amorphous InGaZnO_x (In/Ga/Zn molar ratio 1/3/2), O atom (bonded to 1 In, 1 Ga and 1 Zn at 1.81 to 2.17 Å), quenched structure 1, no defects by r²SCAN with semicore states (remark: such values missed their lab check; a learned potential made the glass) => C_Q(¹⁷O) 4.86 MHz
amorphous InZnO_x (In/Zn = 2/1), O atom (bonded to 3 In and 1 Zn; 3.73 Å from the defect) at interstitial H (charge +1; as a hydroxyl; nearest metals Zn at 2.7 Å, In at 2.7 Å, In at 2.9 Å, Zn at 3.0 Å and In at 3.2 Å) by HSE06 on r²SCAN geometries (remark: such values missed their lab check; a learned potential made the glass; the sign means little, as η is near 1) => C_Q(¹⁷O) -2.41 MHz
amorphous InGaZnO_x (In/Ga/Zn molar ratio 1/1/2), O atom (bonded to 2 Ga and 1 Zn at 1.79 to 1.94 Å), quenched structure 6, no defects by HSE06 on r²SCAN geometries (remark: such values missed their lab check; a learned potential made the glass) => C_Q(¹⁷O) 5.58 MHz
underdense amorphous InGaZnO4 of density 4.75 g/cm³, O atom (bonded to 1 In and 2 Ga; 3.71 Å from the defect) at interstitial H (charge -1; as H on metal; nearest metals In at 1.7 Å, In at 3.0 Å, Ga at 3.2 Å, In at 3.3 Å and Zn at 3.6 Å) by HSE06 on r²SCAN geometries (remark: such values missed their lab check; a learned potential made the glass; usually not the lowest form at this charge) => C_Q(¹⁷O) 4.30 MHz